CoH(PF3)2* → Co(PF3)2* + H* on the Si-terminated CoSi2(111) surface | RPBE//rev-vdW-DF2 | barrier height from the adsorbed reactant to the transition state: 0.08 eV
CH2NH(ads) → CHNH(ads) + H(ads) on the Mo(321) surface | rev-vdW-DF2 (remark: this method missed its lab check) | barrier height from the adsorbed reactant to the transition state: 0.45 eV | transition-state level on the energy profile, with the gas-phase reactant as zero: -2.23 eV
CCHCHCHC(ads) → CCHCHCC(ads) + H(ads) on the Ru(10-15) surface | rev-vdW-DF2 (remark: this method missed its lab check) | barrier height from the adsorbed reactant to the transition state: 0.88 eV
CCHCO* → CHC* + CO* on Rh(211) | optB88-vdW//rev-vdW-DF2 (remark: the same calculation in rev-vdW-DF2 missed its lab check) | barrier height from the adsorbed reactant to the transition state: 0.42 eV
elementary step CH2NH* → CH2N* + H* on Si-terminated MoSi2(10-11) (hexagonal phase) | optB88-vdW//rev-vdW-DF2 (remark: the same calculation in rev-vdW-DF2 missed its lab check) | barrier height from the adsorbed reactant to the transition state: 1.33 eV | transition-state level on the energy profile, with the gas-phase reactant as zero: -0.77 eV
IrCl(CO)* → IrCl* + CO* on Ir(111) | optB88-vdW//rev-vdW-DF2 (remark: the same calculation in rev-vdW-DF2 missed its lab check) | barrier height from the adsorbed reactant to the transition state: 0.37 eV
Ir(CH2CHCH2)2* ⟶ Ir(CH2CHCH2)(CH2CCH2)* + H* at the Si-terminated (011) facet of IrSi (lattice constants b < a < c) | optB88-vdW//rev-vdW-DF2 (remark: the same calculation in rev-vdW-DF2 missed its lab check) | barrier height from the adsorbed reactant to the transition state: 1.04 eV
CH3C(CH)NC(ads) → CH3C(C)NC(ads) + H(ads) on the Ni(111) surface | RPBE//rev-vdW-DF2 | barrier height from the adsorbed reactant to the transition state: 0.41 eV
Me-amd transfer from adsorbed Al(N(CH3)2)2(Me-amd) to the Al/Rh-terminated RhAl(110) surface (leaving adsorbed Al(N(CH3)2)2), Me-amd: N,N'-dimethylacetamidinate | rev-vdW-DF2 (remark: this method missed its lab check; the barrier may be far too high, as the path may not begin at the reactant's lowest pose) | barrier height from the adsorbed reactant to the transition state: 0.41 eV | transition-state level on the energy profile, with the gas-phase reactant as zero: -2.15 eV
reaction SiH2Cl2* → SiH2Cl* + Cl* on Ni/Si-terminated NiSi(111) precovered with 1.9 acac per nm², 1.54 nm² cell, acac: acetylacetonate | optB88-vdW//rev-vdW-DF2 (remark: the same calculation in rev-vdW-DF2 missed its lab check on clean surfaces' barriers) | barrier height from the adsorbed reactant to the transition state: 0.13 eV | transition-state energy relative to the separately adsorbed products: 1.20 eV | transition-state level on the energy profile, with the gas-phase reactant as zero: -0.34 eV
the reaction CH3OH* → CH3O* + H* on Si-terminated C54-TiSi2(111) | RPBE//rev-vdW-DF2 | barrier height from the adsorbed reactant to the transition state: 0.45 eV | transition-state level on the energy profile, with the gas-phase reactant as zero: 0.54 eV
dissociation of SiClN(C(CH3)(NCH3))(CH3)* into SiN(C(CH3)(NCH3))(CH3)* and Cl* on the Si-terminated (011) surface of MnP-type RhSi (axes b < a < c) | r²SCAN+rVV10//rev-vdW-DF2 (remark: the same calculation in rev-vdW-DF2 missed its lab check; the saddle has no imaginary mode on a rigid slab) | barrier height from the adsorbed reactant to the transition state: 0.33 eV
breakdown of CoH(PF2)(PF3) already adsorbed on Al/Co-terminated CoAl(110) into CoH(PF3)* and PF2* | r²SCAN+rVV10//rev-vdW-DF2 (remark: the same calculation in rev-vdW-DF2 missed its lab check; the energy of spin polarization is rev-vdW-DF2's; may be too high, as its change with spin is borrowed; the slab's lower magnetic state isn't used) | barrier height from the adsorbed reactant to the transition state: 0.93 eV
the reaction SiH3SiH2* → SiH3* + SiH2* on Ru/Si-terminated CsCl-type RuSi(110) | optB88-vdW//rev-vdW-DF2 (remark: the same calculation in rev-vdW-DF2 missed its lab check; a bond is so stretched that an adsorbate may be little more than its pieces) | barrier height from the adsorbed reactant to the transition state: 0.84 eV